* orthorhombic TaMo2(100) surface (Fmmm), 4.8 Å thick film: r2SCAN+SOC work function 4.0 eV
* orthorhombic TiTaAl6 (Cmmm), point defect Va_Ti⁰, 32-atom supercell, referenced to the pure elements: GGA-PBEsol formation energy 2.3 eV
* gamma-InSe, two-dimensional (2D) nanosheet, number of layers: 3: PBE+D3(BJ) mean distance to the nearest neighbour 2.662 Å, height between the outermost atoms 21.98 Å, mean spacing of the layers 8.302 Å
* trigonal Pt2HgSe3 (P-3m1), point defect Va_Hg⁰, simulation box of 36 atoms: r²SCAN density of states within about 0.4 eV of the Fermi level 0.174 states/eV per atom
* orthorhombic NbMoN2 (Pmm2), point defect Va_N⁰ (next to 2 Mo and 4 Nb), simulation box of 32 atoms: GGA-PBEsol density of states within about 0.4 eV of the Fermi level 0.400 states/eV per atom
* trigonal HgMg3S3Se(11-20) surface (P3m1), 8.3 Å thick film: GGA-PBE theoretical smallest direct gap 2.038 eV
* monoclinic CrBr2 (C2/m), two-dimensional (2D) nanosheet, number of layers: 4: PBE+D3(BJ) (remark: not the ground state) electron affinity 4.5 eV
* cubic Fe(001) surface (Fd-3m), 4.4 Å thick film: PET-OMat-S (machine-learned potential) surface energy 2.6 J/m² [experiment: Fe (Im-3m): mean surface energy = 2.1 J/m² (generally measured just below the melting point)]
* MoSiC2 (P3m1), As substituting for C (next to 4 Mo), 1 in 16: revPBE (remark: doubtful: it includes the strain energy of another functional's geometry) substitution energy 1.0 eV
* hexagonal NbSe2 (P63/mmc): PET-OMAD-S (machine-learned potential) (remark: doubtful: it includes the strain energy of another functional's geometry) formation energy -0.9 eV per atom
* In2BrCl, two-dimensional (2D) nanosheet: GGA-PBE (remark: doubtful: the cell and its end members may not have kept one structure) energy of mixing from InCl and InBr as such sheets 6.966 meV/atom
* AgGaSbCl (R3m): DFT-LDA formation energy -0.3 eV per atom
* rhombohedral PtTe (R-3m): r²SCAN density of states within about 0.2 eV of the Fermi level 0.458 states/eV per atom, mean Fermi velocity 8.564 10⁵ m/s
* TaIrSi (Pnma), (010) surface, 3.8 Å film: GGA-PBEsol density of states within about 0.2 eV of the Fermi level 0.797 states/eV per atom
* CsRbTiF6 (P3m1), (11-20) surface, 9.1 Å film: HSE theoretical band gap 6.5 eV
* rhombohedral Al2PSb(11-20) surface (R3m), 8.3 Å thick film: DFT-LDA (remark: doubtful: it includes the strain energy of another functional's geometry) surface energy 0.7 J/m²
* scheelite-type BaWO4 (I41/a), Pb substituting for Ba, 1 in 4: GGA-PBE substitution energy 4.5 eV
* monoclinic SnPtS4 (P2/m), two-dimensional (2D) nanosheet, 1-layer: vdW-DF-cx formation energy -0.5 eV per atom
* GeAs, point defect Al_Ge (site 3 of 3) in a sheet, x_Al = 5.56%: r²SCAN work function 5.6 eV
* CrNbSeS3, two-dimensional (2D) nanosheet: MACE-MPA-0 (machine-learned potential) (remark: doubtful: the cell and its end members may not have kept one structure) energy of mixing from CrNbSe4 and CrNbS4 as such sheets -19.62 meV/atom
* SnGeSeS, two-dimensional (2D) nanosheet: r2SCAN+rVV10 electron affinity 4.0 eV
* monoclinic In2Al3As5 (C2): PET-MAD-S 1.6 (machine-learned potential) formation energy -0.5 eV per atom
* beta-GaAlO3(100) surface, 17.9 Å thick film: PET-OMat-S (machine-learned potential) surface energy 0.4 J/m²
* calcite-type GaBO3, point defect Si_B, site fraction 1/8: GGA-PBE lattice constant a 4.679 Å, lattice constant c 14.58 Å, mean distance from the doped site to its 3 nearest neighbours 1.668 Å, change in volume per atom 3.400 %
* tetragonal Cd2ZnTe3 (I-4m2): PET-MAD-S 1.6 (machine-learned potential) volume 33 Å³ per atom
* delta-Al3Ni2, point defect Va_Al⁰ (6-fold site), supercell of 30 atoms, under nickel-rich conditions: SCAN (remark: doubtful: it includes the strain energy of another functional's geometry) formation energy 2.4 eV
* hexagonal Tl (P63/mmc): GGA-PBEsol density of states within about 0.2 eV of the Fermi level 0.448 states/eV per atom, mean Fermi velocity 10.54 10⁵ m/s
* rhombohedral Cu2IrOsO6 (R-3): r²SCAN (remark: doubtful: it includes the strain energy of another functional's geometry) formation energy -0.8 eV per atom
* tetragonal Hf4ZrN5 (I4/m): r²SCAN density of states within about 0.4 eV of the Fermi level 0.290 states/eV per atom
* cubic Hf4C3N (Pm-3m), point defect Y_Hf (next to 4 C and 2 N), x_Y = 25%: GGA-PBEsol density of states within about 0.4 eV of the Fermi level 0.146 states/eV per atom
* cubic perovskite YAlO3 (Pm-3m): AM05 theoretical band gap 2.8 eV
* trigonal HfTe2 (P-3m1): RPBE (remark: doubtful: it includes the strain energy of another functional's geometry) formation energy -0.8 eV per atom